{"formula": "CaF4Ra(0 2 1) surface", "sg": "Cmc2_1, No. 36", "xc": "r2SCAN+rVV10", "remark": "perhaps lowered by a distortion", "surface energy σ [J/m2]": 0.61}